{"formula": "Pt2ZrSi2", "sg": "#129", "case": "neutral Zr interstitial (Zr_i), 40-site supercell, all Δμ = 0 relative to the elemental phases", "xc": "DFT (LDA)", "remark": "doubtful: it includes the strain energy of another functional's geometry", "E_form [eV]": 3.1}
{"formula": "Mo3K2As3", "sg": "#187", "case": "W replacing Mo (W_Mo) (site 2 of 2), substitution level 1/12", "xc": "DFT-HSE06", "remark": "doubtful: the cell isn't fully relaxed", "average DOS within approximately ±0.4 eV of the Fermi level [states/eV per atom]": 0.306}
{"formula": "scandium(III) selenide", "sg": "#166", "case": "isolated sheet, layer count 1", "xc": "sX-LDA", "ionisation energy [eV]": 7.1}
{"formula": "ScYSe2", "sg": "#123", "case": "neutral Y interstitial (Y_i), 32 atoms per supercell", "xc": "DFT-PBEsol", "remark": "doubtful: a label or description may not fit the structure that was computed", "average DOS within approximately ±0.4 eV of the Fermi level [states/eV per atom]": 0.510}
{"formula": "Cd4RhY", "sg": "#216", "xc": "PET-OMat-S (machine-learned potential)", "bulk modulus B [GPa]": 82}
{"formula": "Zr3N2", "sg": "#160", "case": "(11-20)-oriented surface, 4.8 Å thin film", "xc": "HISS", "work function Φ [eV]": 3.2}
{"formula": "IrHf6Sb2", "sg": "#157", "case": "Bi replacing Sb (Bi_Sb), substitution level 1/6", "xc": "r2SCAN+SOC", "average DOS within approximately ±0.4 eV of the Fermi level [states/eV per atom]": 0.574}
{"formula": "In3Sc10Sb3", "sg": "#189", "case": "neutral In vacancy (V_In), 32-site supercell, all Δμ = 0 relative to the elemental phases", "xc": "rMS-RPBEl", "remark": "doubtful: it includes the strain energy of another functional's geometry", "E_form [eV]": 2.5}